Simulation summary

Formula  Case  Theory  Remark  ⁶⁷Zn quadrupole coupling constant (C_Q) [MHz]  EFG asymmetry parameter η
amorphous ternary oxide containing gallium and zinc in a mole ratio of 1 to 1  Zn atom (bonded to 4 O; 2.40 Å from the defect) at interstitial H (charge -1; as H on metal; nearest metals Zn at 1.6 Å, Ga at 1.8 Å, Zn at 2.4 Å, Ga at 3.0 Å and Zn at 3.1 Å)  DFT (r2SCAN)  such values missed their lab check; a learned potential made the glass; usually not the lowest form at this charge  32.2  0.49